Calculated properties

tetragonal Mg₂SnSiN₄ (space group I4̄, No. 82), nitrogen-site sulfur (SN), on 1 of 20 sublattice sites by BLYP (remark: doubtful: it includes the strain energy of another functional's geometry) => ΔE_sub 1.9 eV
orthorhombic platinum digermanide (space group Pnnm, No. 58), neutral missing platinum atom (VPt), 24 atoms per supercell by WC => electronic density of states near the Fermi level (within about 0.4 eV) 0.388 states/eV per atom
In5GaSe6, neutral Ga-on-Se antisite (site 5 of 6) in a sheet, 36-atom cell by hybrid DFT (HSE06) (remark: doubtful) => electron affinity (EA) 4.9 eV
monoclinic Ag₂AlInW₄O₁₆ (space group P2, No. 3) by DFT (r2SCAN) => average nearest-neighbor distance around In (CN = 6) 2.147 Å, average nearest-neighbor distance around Al (CN = 6) 1.963 Å